{"compound": "Mg4RhPd3", "space_group": "R-3m", "method": "r2SCAN meta-GGA", "V_zz(Rh) [×10²¹ V/m²]": -0.11, "rhodium electric field gradient (EFG) asymmetry parameter": 0.00}
{"compound": "Pd2AuGa2", "space_group": "P4/mbm", "method": "r2SCAN meta-GGA", "V_zz(Pd) [×10²¹ V/m²]": -2.50, "palladium electric field gradient (EFG) asymmetry parameter": 0.68, "absolute value of the nuclear quadrupole coupling constant of palladium [MHz]": 39.8, "highest-frequency Pd NQR line [MHz]": 11.1, "V_zz(Ga) [×10²¹ V/m²]": -3.40, "gallium electric field gradient (EFG) asymmetry parameter": 0.45}
{"compound": "NiMnSnSe3", "space_group": "P21/m", "method": "r2SCAN+rVV10", "V_zz(Ni) [×10²¹ V/m²]": 2.48, "nickel electric field gradient (EFG) asymmetry parameter": 0.09, "absolute value of the nuclear quadrupole coupling constant of nickel [MHz]": 9.71, "highest-frequency Ni NQR line [MHz]": 4.86, "V_zz(Mn) [×10²¹ V/m²]": -1.29, "manganese electric field gradient (EFG) asymmetry parameter": 0.88}
{"compound": "rhombohedral LiBi(BO3)2", "space_group": "R-3", "method": "r2SCAN meta-GGA", "V_zz(O) [×10²¹ V/m²]": 9.57, "oxygen electric field gradient (EFG) asymmetry parameter": 0.85, "absolute value of the nuclear quadrupole coupling constant of oxygen [MHz]": 5.92, "highest-frequency O NQR line [MHz]": 1.61}